{"formula": "gas-phase dissociative ionization e⁻ + Sn(iPr)(NMe2)3 → Sn(iPr)(NMe2)2 + NMe2⁺ + 2 e⁻", "xc": "r²SCAN-D4//ωB97X-D3(BJ)", "remark": "not checked against measurements; a ground state's spin is unsure; the ion is taken intact, though it has a lower isomer", "0 K thermochemical limit for the reaction [eV]": 10.67}
{"formula": "beta-Si3N4", "case": "C-on-Si substitution, neutral defects, 1 × 10²⁰ cm⁻³, directionally averaged", "xc": "PBEsol (partly with r²SCAN force constants) + T-matrix and Boltzmann transport", "remark": "the same calculation in r2SCAN missed its lab check; this method makes the pure crystal's conductivity far too high", "lattice thermal conductivity κL at 200 K [W/m-K]": 204, "lattice thermal conductivity κL at 400 K [W/m-K]": 90.9, "lattice thermal conductivity κL at 600 K [W/m-K]": 58.0}
{"formula": "the reaction Ru(Cp)* + H* → Ru* + CpH* on Al-terminated RuAl(100)", "xc": "RPBE//rev-vdW-DF2", "remark": "this method puts whole depositions too far uphill", "reaction energy with each species adsorbed separately [eV]": 1.49}
{"formula": "polar orthorhombic ZrO2 (space group 29) with cation-site Gd at 12.5% and compensating O vacancies on 3.12% of the O sublattice", "case": "fully relaxed (zero stress), one Zr28Gd4O62 SQS realization, single ferroelectric domain, Voigt axes 1 ∥ long lattice vector and 3 ∥ P counted from fluorite", "xc": "PBEsol", "remark": "not checked against measurements; a more distorted form of the stress-free polar phase is lower", "piezoelectric coefficient e33 [C/m2]": -1.04, "piezoelectric coefficient e31 [C/m2]": -0.16, "piezoelectric coefficient e32 [C/m2]": -1.07, "piezoelectric coefficient e15 [C/m2]": 0.03, "piezoelectric coefficient e24 [C/m2]": 0.86}
{"formula": "low-density a-InGaZnO4 model with ρ = 5.24 g·cm⁻³", "case": "O atom (neighbours Ga at 1.93 Å (which has 5 O), Zn at 1.97 Å (4 O), In at 2.18 Å (5 O), In at 2.34 Å (4 O); 4.65 Å from the defect) at an O vacancy holding one H (charge 0; as H on metal; the missing O was bonded to 1 In, 1 Ga and 1 Zn; nearest metals Ga at 1.7 Å, Zn at 1.9 Å, Zn at 2.9 Å, In at 3.1 Å and In at 3.6 Å)", "xc": "LAK on r²SCAN geometries", "remark": "a learned potential made the glass; it may ionize in a larger cell", "s-channel spin population in the atom's projector augmented-wave sphere [electrons]": 0.006, "p-projected spin density integrated over the atomic PAW sphere [electrons]": 0.036}
{"formula": "reaction Co(tmeda)Cl2(g) + 6 SiHCl3(g) → CoSi(s) + tmeda(g) + 5 SiCl4(g) + 3 H2(g)", "case": "tmeda: tetramethylethylenediamine", "xc": "ωB97M-V with measured sublimation enthalpies and rev-vdW-DF2's formation energy of the solid", "remark": "this method missed its lab check", "enthalpy change of the reaction at 298 K [eV]": -1.42}
{"formula": "isolated neutral Sc–Cs atom pair", "case": "for the lowest-energy unrestricted determinant found", "xc": "scalar-relativistic r²SCAN", "⟨S²⟩ at 0.6 Å": 2.01, "⟨S²⟩ at 0.7 Å": 2.01, "⟨S²⟩ at 0.8 Å": 2.00, "⟨S²⟩ at 0.9 Å": 2.00, "⟨S²⟩ at 1 Å": 6.01, "⟨S²⟩ at 1.1 Å": 6.02}
{"formula": "Si-Si bond cleavage in Si(SiH3)F2-SiH3 (a cluster model of silicon) by HF2⁻ in aqueous solution", "case": "3 extra explicit H2O, [etchant] = 1 M, associative pathway", "xc": "ωB97M-V/SMD//B3LYP-D4", "remark": "this method missed its lab check", "Gibbs free energy barrier at 25 °C (largest rise from the reactants or any preceding minimum) [kJ mol⁻¹]": 56.3, "log10 of the Eyring rate constant per bond (s⁻¹) at 25 °C and 1 M etchant": 2.9, "decimal logarithm of the second-order Eyring rate coefficient per bond in dm³ mol⁻¹ s⁻¹ at 25 °C and infinite dilution": 3.4}
{"formula": "gas-phase dissociative ionization e⁻ + TeH(OMe) → Te(OMe) + H⁺ + 2 e⁻", "xc": "r²SCAN-D4//ωB97X-D3(BJ)", "remark": "not checked against measurements", "0 K thermochemical limit for the reaction [eV]": 16.15}
{"formula": "fluorinated m-ZrO2(-111) (18.0 F/nm²) with adsorbed SiHCl3", "case": "molecularly adsorbed at 0.75 per nm²", "xc": "r²SCAN+rVV10", "remark": "the surface is metastable, as it has a lower form", "shortest bond from adsorbate Cl to surface Zr [Å]": 3.46, "maximum adsorption-induced Si–Cl bond length change [Å]": 0.030, "maximum adsorption-induced Si–H bond length change [Å]": -0.004}
{"formula": "clean CoSi2(111) surface with Si–Co–Si trilayer termination", "case": "intact adsorbed EtOH, coverage = 0.91/nm2", "xc": "r²SCAN on r²SCAN+rVV10 geometries", "work function after adsorption [eV]": 4.06}
{"formula": "Ga-Zn-O in the amorphous phase (Ga:Zn at. ratio 1:5)", "case": "O atom (bonded to 1 Ga and 3 Zn at 1.86 to 2.14 Å), quenched sample no. 2, free of defects", "xc": "HSE06 on r²SCAN geometries", "remark": "such values missed their lab check; a learned potential made the glass; the sign means little, as η is near 1", "¹⁷O NMR quadrupolar coupling parameter C_Q [MHz]": 3.07}
{"formula": "MoO2(HBr)(NH)Br* → MoO2(NH)Br* + HBr* on the Mo/N-terminated β-Mo2N(001) surface", "xc": "RPBE//rev-vdW-DF2", "remark": "this method puts whole depositions too far uphill; the program warned about an electronic state", "reaction energy with each species adsorbed separately [eV]": -0.10}
{"formula": "wz-GaN with Zr and compensating vacancies on 12.5% and 4.17% of the cation lattice sites, respectively", "case": "zero stress, one Ga40Zr6N48 special quasirandom structure (SQS)", "xc": "r²SCAN+rVV10", "remark": "not checked against measurements", "longitudinal bulk acoustic wave velocity along the c axis, open circuit [km/s]": 7.14}
{"formula": "Ni(CO)3 + Si2H6 → Ni(SiH3)2(CO)3 (gas phase, oxidative addition)", "xc": "ωB97M-V//ωB97X-D3(BJ)", "κ_Eckart (highest TS, 100 °C)": 1, "κ_Eckart (highest TS, 200 °C)": 1, "κ_Eckart (highest TS, 300 °C)": 1, "κ_Eckart (highest TS, 400 °C)": 1}
{"formula": "regular Si-Si bond near the interface of SiO2 on Si(001) under 1.5% biaxial compression", "case": "1.5 Å into the Si from interface 1, at a site bonded to 1 O + 3 Si, Fermi level at the VBM of Si", "xc": "r2SCAN", "remark": "one site in one model; not checked against measurements", "formation energy of the +2 charge state from the as-built neutral site [eV]": 1.65}
{"formula": "a Ga dangling bond (backed by two As and one O) near the interface of Al2O3 on Ga-terminated GaAs(001)", "case": "0.5 Å into the GaAs from interface 2, the lower cation-terminated (001) face of GaAs against Al2O3, total charge 0, reaction: among the atoms of Ga• + HCl, a step that breaks Ga-As, O-Al, O-Al and O-H and forms Ga-H, Al-O and O-Al", "xc": "r²SCAN+rVV10", "remark": "one path at one site in one model; an end point may not be fully relaxed; may include a change elsewhere in the stack; not checked against measurements", "reaction energy from isolated reactants to isolated products [eV]": 0.52}
{"formula": "TiF2(ads) → TiF(ads) + F(ads) on Ti5Si3(0001) with mixed Si/Ti termination", "xc": "optB88-vdW//rev-vdW-DF2", "remark": "this method puts whole depositions too far uphill; the program warned about an electronic state", "reaction energy with each species adsorbed separately [eV]": -0.29}
{"formula": "clean TiN(100) surface", "case": "reaction [C4H9S]* + WF6 → F* + [C4H9S]WF5 at a full inhibitor layer of butanethiol (bound by BuSH → C4H9S* + ½ H2; 5.6 per nm²), slab cell with a surface area of 1.78 nm²", "xc": "optB88-vdW//r²SCAN+rVV10", "remark": "not checked against measurements; from a constrained structure, not a true saddle; the constraint may raise the top; the reference layer relaxed to a lower form; the top may be a constrained point on the way into the layer", "TS energy relative to separated reactants [eV]": 1.23}
{"formula": "amorphous In-Ga-Zn-O (In:Ga:Zn = 3:2:1)", "case": "O atom (bonded to 3 In and 1 Zn; 2.55 Å from the defect) at interstitial H (charge +1; as a hydroxyl; nearest metals In at 2.5 Å, In at 2.7 Å, In at 2.7 Å, In at 2.9 Å and Ga at 2.9 Å)", "xc": "r2SCAN", "remark": "such values missed their lab check; a learned potential made the glass", "¹⁷O NMR quadrupolar coupling parameter C_Q [MHz]": 3.33, "ηQ": 0.34}
{"formula": "gaseous Rh(C5Me5)(CO)2⁺", "case": "doublet, cation of: dicarbonyl(pentamethylcyclopentadienyl)rhodium", "xc": "ωB97X-D3(BJ)", "zero-point vibrational energy [eV]": 6.550}
{"formula": "HfO2 in space group Pca2₁ (No. 29)", "case": "biaxial strain 0% in the (011) film plane, domain-wall-free polarization switching through the t-phase", "xc": "r²SCAN+rVV10", "remark": "this method missed its lab check; real films switch at far lower fields", "homogeneous-switching coercive field from the path's steepest slope, forward [MV/cm]": 19.1, "Ec,int from the path's maximum slope, backward direction [MV/cm]": 19.1}
{"formula": "Sc- and Nb-codoped o-HfO2 (Pca2₁), Sc at 12.5% and Nb at 12.5% of the cation sublattice", "case": "fully relaxed at zero stress, one Hf24Sc4Nb4O64 special quasirandom structure, uniform switching path that exchanges the polar and spacer layers", "xc": "r²SCAN+rVV10", "V‡ per cation site [Å³]": 34.68, "calculated band gap Eg (at the transition state) [eV]": 3.84}
{"formula": "free-standing α-Al2O3(10-10) slab (corundum, R-3c) with 12 cation layers", "case": "orientation given for a 4.8 × 4.8 × 13.0 Å bulk cell, each surface carrying 3 adsorbed NH3 per 62 Å²", "xc": "LDA on r²SCAN+rVV10 geometries", "remark": "not checked against measurements; sensitive to the arrangement of H", "size of the vacuum-level shift from one face to the other [eV]": 0.00}